DFT results

[rev-vdW-DF2//r2SCAN+rVV10] Ge(100)-p(2×2) (bare surface, buckled dimers), reaction PH2(tBu) → PH2* + tBu* (PH2(tBu) = (tert-butyl)phosphine), surface cell area 1.28 nm² (remark: r2SCAN+rVV10 missed its lab check on barriers; a higher saddle may lie on the way; a lower path may exist; a structure isn't fully relaxed; an approximate top, which may be no true saddle): surface reaction barrier starting from the adsorbed state = 1.93 eV, energy of the transition state with respect to the separated reactants = 0.66 eV
[transition-state theory on rev-vdW-DF2//r2SCAN+rVV10] amorphous HfO2 surface bearing 6.7 OH groups per nm², reaction Hf(NMe2)4 → HfC8H24N4(H)* (in which the surface's O-H bond parts, with what it took from the surface in brackets; Hf(NMe2)4 = tetrakis(dimethylamido)hafnium) at a full inhibitor layer of butanoic acid (bound by nPrCOOH + OH* → C4H7O2* + H2O; 5.0 per nm²), less one molecule per cell,, cell footprint 1.19 nm², gas pressure set to 10 Pa (remark: not checked against measurements; a product has no bond to the surface, and might desorb; one patch of a glass that a learned potential made; the product can fall back, so it assumes a further step that takes 1 s; with estimated vibrations): log10 of net reaction events per site per second at 150 °C, disregarding competing reactions = -23.8, log10 of net reaction events per site per second at 250 °C, disregarding competing reactions = -23.2, log10 of net reaction events per site per second at 350 °C, disregarding competing reactions = -22.8
[transition-state theory on rev-vdW-DF2//r2SCAN+rVV10] Si(110) slab with one H adsorbed on each Si atom of the top layer, reaction Si-H* + Ru(tmm)(CO)3 → Si-Ru(CO)3(tmm·H)* (Ru(tmm)(CO)3 = tricarbonyl(trimethylenemethane)ruthenium), cell footprint 1.25 nm², gas pressure set to 10 Pa (remark: this method missed its lab check on sticking probabilities; from a constrained structure, not a true saddle; the product can fall back, so it assumes a further step that takes 1 s; with estimated vibrations): log10 of net reaction events per site per second at 150 °C, disregarding competing reactions = -16.0, log10 of net reaction events per site per second at 250 °C, disregarding competing reactions = -15.3, log10 of net reaction events per site per second at 350 °C, disregarding competing reactions = -14.9, log10 of net reaction events per site per second at 450 °C, disregarding competing reactions = -14.6
[optB88-vdW//r2SCAN+rVV10] bare Mo(110), MoO2Cl2 adsorbed on a full inhibitor layer of octylphosphonic acid (bound by OctPO3H2 → PC8H18O3* + ½ H2; 5.9 per nm²), 1.54 nm² cell (remark: not checked against measurements): energy of molecular adsorption, with negative values meaning bound = -0.65 eV
[r2SCAN+rVV10] clean Ru(0001), reaction Hf(NMe2)4 → Hf(NMe2)3* + NMe2* (Hf(NMe2)4 = tetrakis(dimethylamido)hafnium) at a full inhibitor layer of p-toluidine (bound by toluidine → C7H8N* + ½ H2; 1.9 per nm²), surface cell area 1.57 nm² (remark: not checked against measurements; from a constrained structure, not a true saddle; the inhibitors move aside, over an unknown barrier): energy of the transition state with respect to the separated reactants = 1.07 eV, surface reaction barrier starting from the adsorbed state = 1.94 eV, TS energy on the inhibited surface relative to that on the uninhibited surface, each at its best site = 4.26 eV
[transition-state theory on r2SCAN+rVV10] a-Al2O3 (7.2 OH/nm²) bearing O-Mo(PhEt)(PhEt·H)* formed by O-H* + Mo(PhEt)2 → O-Mo(PhEt)(PhEt·H)*, reaction Mo(PhEt)(PhEt·H)* + H2 → MoH(PhEt)* + PhEt·H2, cell footprint 2.22 nm², gas pressure set to 10 Pa (remark: not checked against measurements; a lower path may exist; a spin crossing wasn't calculated; a structure isn't fully relaxed; an unconfirmed saddle; its electronic state is in doubt; one patch of a glass that a learned potential made; the saddle may be that of another motion; the slab has a lower form; with estimated vibrations): activation energy for reaction out of the adsorbed state from the Arrhenius equation at 250 °C = 1.31 eV, log10 of the prefactor of the reaction from the adsorbed state in s⁻¹ at 250 °C = 11.9, log10(k/s⁻¹) from the adsorbed state at 250 °C = -0.7, log10 of the reverse rate constant in s⁻¹ at 250 °C = 9.5, log10 of the reaction probability per surface collision at 250 °C = -14.6
[transition-state theory on ωB97M-V//r2SCAN+rVV10] amorphous SiO2 surface bearing 4.1 OH groups per nm², bis(ethylcyclopentadienyl)ruthenium adsorbed on a full inhibitor layer of octylphosphonic acid (bound by OctPO3H2 + OH* → PC8H18O3* + H2O; 4.1 per nm²), less one molecule per cell,, cell footprint 1.45 nm², gas pressure set to 10 Pa (remark: not checked against measurements; one patch of a glass that a learned potential made; the reference layer relaxed to a lower form; the slab has a lower form; with estimated vibrations): log10 of the equilibrium fractional coverage by the intact molecule at 250 °C, ignoring reactions = -6.9
[optB88-vdW//r2SCAN+rVV10] bare TiN(100), reaction Mo(CO)6 → MoC6O6* (in which its C bonds to the surface's N), 1.16 nm² cell (remark: r2SCAN+rVV10 missed its lab check on barriers): surface reaction barrier starting from the adsorbed state = 0.74 eV, energy of the transition state with respect to the separated reactants = -0.59 eV
[rev-vdW-DF2//r2SCAN+rVV10] bare cubic TaN(100), distorted, reaction Ru(dmbd)(CO)3 → Ru(dmbd)(CO)2* + CO* (Ru(dmbd)(CO)3 = tricarbonyl(2,3-dimethylbutadiene)ruthenium), 1.54 nm² cell (remark: not checked against measurements; a structure isn't fully relaxed; its electronic state is in doubt; the ideal slab's distortion is peculiar to this cell): energy change from isolated reactants to adsorbed products, surface annealed = -2.47 eV
[transition-state theory on rev-vdW-DF2//r2SCAN+rVV10] bare Cu(111), reaction Ru(dmpd)2 → C14H21Ru* + H* (by C-H scission; Ru(dmpd)2 = bis(2,4-dimethylpentadienyl)ruthenium) at a full inhibitor layer of butanethiol (bound by BuSH → C4H9S* + ½ H2; 6.1 per nm²), 1.48 nm² cell, gas at 10 Pa (remark: not checked against measurements; a surface atom is drawn up, over an unknown barrier; from a constrained structure, not a true saddle; with estimated vibrations): log10(k/s⁻¹) from the adsorbed state at 250 °C = -32.1
[transition-state theory on HSE06-D3(BJ)//r2SCAN+rVV10] amorphous MoO3, OH coverage 4.1 nm⁻² (native MoOx model), reaction Ru(tmm)(CO)3 → Ru(tmm)(CO)2* + CO (Ru(tmm)(CO)3 = tricarbonyl(trimethylenemethane)ruthenium) at a full inhibitor layer of pyridine (bound by pyridine → C5H4N* + H*; 2.0 per nm²), cell footprint 1.46 nm², gas pressure set to 10 Pa (remark: not checked against measurements; its electronic state is in doubt; one patch of a glass that a learned potential made; with estimated vibrations): log10 of the reverse rate constant in s⁻¹ at 250 °C = 9.0, kB T² d ln k_des/dT for the gaseous product at 250 °C = 0.27 eV, log10 of the desorption rate constant of the gaseous product in s⁻¹ at 250 °C = 11.6, log10 of the reaction probability per surface collision at 250 °C = -13.1
[rev-vdW-DF2//r2SCAN+rVV10] disordered RuO2 adlayer on Ru(0001) with surface OH coverage of 3.8 per nm² (model of native RuOx on Ru), reaction Ru(EtCp)2 → C14H17Ru* + H* (by C-H scission; Ru(EtCp)2 = bis(ethylcyclopentadienyl)ruthenium) at a full inhibitor layer of butylphosphonic acid (bound by BuPO3H2 + OH* → PC4H10O3* + H2O; 3.8 per nm²), less one molecule per cell,, surface cell area 1.57 nm² (remark: not checked against measurements; a higher saddle may lie on the way; an unconfirmed saddle; its electronic state is in doubt; one patch of a glass that a learned potential made; the reference layer relaxed to a lower form): energy of the transition state with respect to the separated reactants = 1.66 eV, surface reaction barrier starting from the adsorbed state = 2.44 eV, TS energy on the inhibited surface relative to that on the uninhibited surface, each at its best site = 1.86 eV
[rev-vdW-DF2//r2SCAN+rVV10] clean W(110), reaction [C3H5O]* + Hf(NMe2)4 → NMe2* + [C3H5O]Hf(NMe2)3 (Hf(NMe2)4 = tetrakis(dimethylamido)hafnium) at a full inhibitor layer of acetone (bound by acetone → C3H5O* + ½ H2; 4.7 per nm²), surface cell area 1.48 nm² (remark: not checked against measurements): energy of the transition state with respect to the separated reactants = 1.40 eV, surface reaction barrier starting from the adsorbed state = 2.06 eV, ΔE, separated reactants → adsorbed products = -0.05 eV, ΔEr for non-interacting reactants going to non-interacting products = 0.75 eV
[r2SCAN+rVV10] clean Ir(111), bis(cyclopentadienyl)ruthenium adsorbed, surface cell area 1.02 nm² (remark: crowded by its periodic images; the adsorbed molecule has a nearly broken bond): energy of molecular adsorption, with negative values meaning bound = -2.46 eV
[r2SCAN+rVV10] Cu2O(100) with 5.6 bridging OH per nm² (a model of copper's native oxide), carrying the product of O-H* + Ru(EtCp)(NC4H4) → O-Ru(EtCp)* + pyrrole, reaction Ru(EtCp)* + H2 → RuH* + EtCpH, surface cell area 1.43 nm² (remark: not checked against measurements; a spin crossing wasn't calculated; the precursor's own reaction is doubtful): surface reaction barrier starting from the adsorbed state = 0.93 eV, energy of the transition state with respect to the separated reactants = 0.81 eV, largest step barrier relative to a minimum on the path = 1.02 eV
[rev-vdW-DF2//r2SCAN+rVV10] wurtzite CoO(0001) with 5.7 bridging OH per nm² (a model of cobalt's native oxide), carrying the product of O-H* + Mo(NMe2)4 → O-Mo(NMe2)3* + HNMe2, reaction Mo(NMe2)3* + H2 → MoH(NMe2)2* + HNMe2, surface cell area 1.40 nm² (remark: not checked against measurements; a higher saddle may lie on the way; the precursor's own reaction is doubtful; the reference surface relaxed to a lower form; this method nearly closes the oxide's gap): surface reaction barrier starting from the adsorbed state = 0.58 eV, energy of the transition state with respect to the separated reactants = 0.50 eV
[r2SCAN+rVV10] β-Si3N4(0001) with 6.0 OH and 6.0 NH per nm², carrying the product of O-H* + Mo(MeCp)(CO)2(NO) → O-Mo(CO)2(NO)* + MeCpH, reaction Mo(CO)2(NO)* + H2 → MoH(CO)2(NO)* + H* (with that H on an atom that held the fragment), surface cell area 1.50 nm² (remark: not checked against measurements; the precursor's own reaction is doubtful; the slab has a lower form): surface reaction barrier starting from the adsorbed state = 1.23 eV, energy of the transition state with respect to the separated reactants = 0.97 eV, ΔE, separated reactants → adsorbed products = 0.69 eV
[r2SCAN+rVV10] bare NiAl(110), MoCl5 adsorbed on a full inhibitor layer of butanethiol (bound by BuSH → C4H9S* + ½ H2; 6.5 per nm²), 0.92 nm² cell (remark: the adsorbed precursor is ionized, so this holds only at about one per cell): minimum interatomic distance between Mo of the adsorbed molecule and H of the inhibitor layer = 2.85 angstrom, Bader net charge of the adsorbate = -0.50 e
[optB88-vdW//r2SCAN+rVV10] amorphous WO3 with 4.1 OH per nm² (a model of tungsten's native oxide), carrying the product of Mo(C6H6)2 → Mo(C6H6)* + C6H6, H2 adsorbed, 1.46 nm² cell (remark: not checked against measurements; one patch of a glass that a learned potential made; the precursor's own reaction is doubtful): energy of molecular adsorption, with negative values meaning bound = -0.13 eV
[transition-state theory on rev-vdW-DF2//r2SCAN+rVV10 (no better than guessing on published processes)] bare (100)-oriented Ge substrate with p(2×2)-ordered buckled dimers vs. an a-SiO2 substrate with 4.1 surface OH groups/nm², initial uptake of Si3H8 with no inhibitor, precursor pressure of 10 Pa (remark: this method missed its lab check on sticking probabilities; first steps on ideal surfaces, not a film's selectivity; one patch of a glass that a learned potential made; the slab has a lower form; this approach missed its lab check on selectivity): number of orders of magnitude by which the uptake rate on bare Ge exceeds that on SiO2 at 400 °C = 6.4
[optB88-vdW//r2SCAN+rVV10] clean C54-TiSi2(001), reaction [C2H5O]* + MoCl5 → Cl* + [C2H5O]MoCl4 at a full inhibitor layer of ethanol (bound by EtOH → C2H5O* + H*; 5.1 per nm²), surface cell area 1.57 nm² (remark: not checked against measurements; an unconfirmed saddle; the adsorbed precursor is ionized, so this holds only at about one per cell; the slab has a lower form): surface reaction barrier starting from the adsorbed state = 0.82 eV